CdCl2-type NiO2, sheet, 2 layers by rVV10 → ionization energy 8.16 eV
W2S3Te, selenium at the sulfur position (Se_S) (site 2 of 3) in a sheet, 16.7% Se by HISS (remark: doubtful: the k-mesh, or the interpolation on it, may be too coarse) → ionization energy 6.41 eV
TaGaO4(001) surface (space group C2/m), 12.8 Å film by r²SCAN → ionization energy 7.21 eV
BiIrO4(001) surface (space group P21/c), 3.7 Å film by r²SCAN → ionization energy 5.49 eV
YCoSn (space group Pnma), (100) surface, 3.6 Å film by r2SCAN+rVV10 → ionization energy 3.48 eV
GaZnAsS(11-20) surface (space group R3m), 17.6 Å film by GGA-PBEsol → ionization energy 5.21 eV
Rb2PoCl6(101) surface (space group I4/m), 11.9 Å film by r²SCAN → ionization energy 6.97 eV
GaBiO4 (space group Cmmm), (010) surface, 10.1 Å film by GGA-PBEsol → ionization energy 7.60 eV
SnSi4C2Ge3(100) surface (space group Imm2), 7.0 Å film by r²SCAN → ionization energy 4.87 eV
Bi2Sb4SeTe8 (space group Cm), sheet, 1 layer by HSEsol (remark: doubtful) → ionization energy 5.36 eV
AuK2Cs3As2, (11-20) film, about 9 Å thick (on the ordered crystal's own axes) by HSE → ionization energy 2.42 eV
PbCs2Cl6(10-10) surface (space group P-3m1), 6.3 Å film by N12 → ionization energy 6.24 eV
AlBNP (space group P3m1), (11-20) surface, 9.5 Å film by WC → ionization energy 5.06 eV
NiGeO3(0001) surface (space group R-3), 9.1 Å film by N12 → ionization energy 5.22 eV
Hg2Cd2MgS5(100) surface (space group I-4m2), 6.2 Å film by DFT-LDA → ionization energy 5.66 eV
Ca2SiO4(001) surface (space group C2/c), 8.9 Å film by DFT-LDA → ionization energy 6.64 eV
Bi3PS3(010) surface (space group P21/m), 10.2 Å film by PBEsol+D3(BJ) → ionization energy 4.77 eV
PbI2 (space group P3m1), sheet, 1 layer by HSE12 → ionization energy 7.07 eV
Tl5LaTe4(010) surface (space group C2/m), 9.2 Å film by GGA-PBEsol → ionization energy 4.32 eV
InScN2(010) surface (space group Pmc21), 18.3 Å film by r²SCAN → ionization energy 5.31 eV
Rh2BaF12 (space group P-1), sheet, 2 layers by HISS → ionization energy 11.59 eV
SnGeSi (space group Imma), (010) surface, 4.2 Å film, hydrogen-capped by HSE → ionization energy 4.49 eV
Zn4HgSTe4(11-20) surface (space group R3m), 4.3 Å film by EV93 → ionization energy 5.13 eV
HgCd4SeTe4(010) surface (space group Cm), 4.5 Å film by r²SCAN → ionization energy 5.57 eV
AlInPAs(010) surface (space group Pmm2), 10.2 Å film by GGA-PBEsol → ionization energy 5.13 eV
BaHOBr (space group Pnma), (010) surface, 4.3 Å film by DFT-LDA → ionization energy 6.59 eV
ScBr3 (space group R-3), sheet, 1 layer by HSE12 → ionization energy 8.30 eV
MnMg3O4(100) surface (space group I4/mmm), 6.4 Å film by BEEF-vdW (remark: not the ground state) → ionization energy 2.70 eV
AlCd2AgO4(100) surface (space group I-42m), 7.6 Å film by r²SCAN → ionization energy 6.81 eV
SnNa4Se4(001) surface (space group P-421c), 14.5 Å film by SCAN → ionization energy 5.90 eV
CdBaOS(11-20) surface (space group P63mc), 4.2 Å film by r2SCAN+D3(BJ) → ionization energy 4.72 eV
InSbSSe2, neutral selenium monovacancy (V_Se) (next to 3 Sb) in a sheet, 35-atom cell by r²SCAN (remark: doubtful) → ionization energy 5.36 eV